r2SCAN+U gives triclinic Mn3Ni2O24P6Ti (P1) a nickel 3d occupation number per atom of 8.2, an occupied Ni 3d band centre relative to the VBM of -3.61 eV, a manganese 3d occupation number per atom of 4.8, an occupied Mn 3d band centre relative to the VBM of -4.16 eV, a titanium 3d occupation number per atom of 1.9 and an occupied Ti 3d band centre relative to the VBM of -4.93 eV.

r2SCAN+rVV10 shifted to the HSE06 gap predicts that monoclinic C7H4ClFO (P2_1/c) has an E_onset (direct absorption, α = 1/μm) of 4.15 eV, a calculated optical absorption onset relative to E_g of 0.05 eV, an E_onset (direct absorption, α = 10/μm) of 4.17 eV, an α_direct at λ = 589 nm of 0.00 per μm and an ideal solar cell efficiency for a 0.5 μm thick absorber with direct absorption only of 0.0 %.

r2SCAN predicts that tetragonal Co2CrNi9 (P4/mmm) has an optical reflectivity R at 450 nm of 64 %, an optical reflectivity R at 550 nm of 66 %, an optical reflectivity R at 633 nm of 68 % and an optical reflectivity R at 650 nm of 68 %.

r2SCAN predicts that hexagonal Al3CoHf3Ni2 (P-62m) has a mean atoms-in-molecules (AIM) basin volume for Hf of 14.2 Å³, a mean atoms-in-molecules (AIM) basin volume for Co of 24.6 Å³, a mean atoms-in-molecules (AIM) basin volume for Ni of 21.5 Å³ and a mean atoms-in-molecules (AIM) basin volume for Al of 9.4 Å³.

r2SCAN+U shifted to the HSE06 gap predicts that triclinic AgCoO4P (P-1) has an E_onset (direct absorption, α = 1/μm) of 4.37 eV, a calculated optical absorption onset relative to E_g of 0.88 eV, an E_onset (direct absorption, α = 10/μm) of 5.54 eV, an α_direct at λ = 589 nm of 0.00 per μm and an ideal solar cell efficiency for a 0.5 μm thick absorber with direct absorption only of 0.1 %.

r2SCAN predicts that orthorhombic Ag2AlSr6 (Fmmm) has a mean atoms-in-molecules (AIM) basin volume for Sr of 30.8 Å³, a mean atoms-in-molecules (AIM) basin volume for Ag of 52.3 Å³ and a mean atoms-in-molecules (AIM) basin volume for Al of 55.0 Å³.

r2SCAN+rVV10 predicts that beta-PbO (Pbcm) has a stiffness coefficient c44 of 41.6 GPa, a stiffness coefficient c55 of 11.8 GPa and a stiffness coefficient c66 of 2.7 GPa.

r2SCAN+SOC gives CaMoON2 (P1) a valence-band spin splitting Δ_v of 0.00 meV, a spin splitting of the conduction band of 2 meV and a CB spin-splitting coefficient α of 0.09 eV Å.

r2SCAN predicts that Ba3Rh2IrO9 (R-3m) has a mean net atomic charge of Ba from Bader analysis of 1.63 e, a mean net atomic charge of Rh from Bader analysis of 1.51 e, a mean net atomic charge of Ir from Bader analysis of 1.72 e and a mean net atomic charge of O from Bader analysis of -1.07 e.

r2SCAN predicts that AlB2-type TaB2 (P6/mmm) has a tantalum 5d occupation number per atom of 4.0, a band center ε_5d − E_F of occupied Ta states of -5.05 eV, a boron 2p occupation number per atom of 2.5 and a band center ε_2p − E_F of occupied B states of -6.86 eV.

r2SCAN predicts that hexagonal AgMg5 (P-62m) has a shortest Mg–Mg distance of 2.99 Å and a shortest Mg–Ag bond length of 3.01 Å.

r2SCAN gives tetragonal As4La2MgRh3 (P-4m2) a wavelength at the reflectance minimum of 580 nm and a reflectance at the dip of 38 %.

r2SCAN predicts that tetragonal ordered Mg2.5Zn0.5RhIn (P4/mbm) has a L* of 86, a CIELAB a* of 0.00, a CIELAB yellow-blue coordinate b* of 5 and a CIELAB chroma C* of 5.

r2SCAN gives orthorhombic AcMg2N4Ta (Pmn2_1) an electric field gradient V_zz at Ta of 15.0 ×10²¹ V/m², a Ta-site field-gradient asymmetry parameter of 0.78, an absolute value of the nuclear quadrupole coupling constant of tantalum of 1149 MHz and a highest nuclear quadrupole resonance frequency of tantalum of 230 MHz.

r2SCAN gives orthorhombic Ni2SbSn (Pmmn) a stiffness coefficient c44 of 80.8 GPa, a stiffness coefficient c55 of 45.5 GPa and a stiffness coefficient c66 of 81.5 GPa.

r2SCAN gives hexagonal Ga3IrRh2Ti3 (P-62m) a magnitude of the Ti spin magnetic moment with spin-orbit coupling of 0.39 μ_B and a net spin moment with SOC of 0.53 μB per formula unit.